| compound | symmetry | system | method | remark | energy of defect formation with the Fermi level at the gap centre [eV] | preferred defect charge q with the electron chemical potential at mid-gap [e] |
|---|---|---|---|---|---|---|
| inverse spinel Zn2SnO4 | P4122 | boron substitutional on oxygen, site 8d, coordination Zn ×2, Sn ×2, d_avg = 2.11 Å, μi = μi(pure element) | rev-vdW-DF2 with HSE06 band edges | a lower state may be missing; not checked against measurements | 1.29 | 3 |
| tetragonal PbTiO3 | - | manganese substitutional on lead, Δμi = 0 for all elements, relative to the elemental phases | rev-vdW-DF2 with HSE06 band edges | not checked against measurements | -0.15 | 1 |
| LiNbO3-type LiTaO3 | - | bismuth substitutional on tantalum, Δμi = 0 for all elements, relative to the elemental phases | r2SCAN with HSE06 band edges | not checked against measurements | 8.29 | 0.00 |
| GaAlSb2 | P-4m2 | interstitial Ag, an ordered alloy, with the pure elements as reservoirs | rev-vdW-DF2 with HSE06 band edges | a lower state may be missing; not checked against measurements | 1.29 | 1 |